- Ca-doped m-Hf0.75Zr0.25O2 (P21/c), 6.25 cat% Ca, with 3.12% compensating O vacancies, cell and ions relaxed to zero stress, single Hf23Zr7Ca2O62 SQS cell: r2SCAN+rVV10 effective coordination number of Ca 5.8, mean bond length of Ca 2.275 Å, effective coordination number of Hf 6.6, mean bond length of Hf 2.124 Å, effective coordination number of Zr 6.4, mean bond length of Zr 2.125 Å